{"compound": "aqueous-phase [Zr(C4H5NO4)(OH)2(H2O)2]", "system": "pentagonal bipyramidal, singlet, ligand bound by 1 amine N and 2 carboxyl O; ligand, in any protonation state: iminodiacetate", "method": "B3LYP-D4/C-PCM with no outer waters", "shortest bond length from Zr to the ligand's carboxyl O [Å]": 2.178, "longest bond length from Zr to the ligand's carboxyl O [Å]": 2.197, "bond length from Zr to the ligand's amine N [Å]": 2.399, "shortest bond length from Zr to hydroxide [Å]": 1.980, "longest bond length from Zr to hydroxide [Å]": 2.040, "shortest bond length from Zr to water [Å]": 2.315}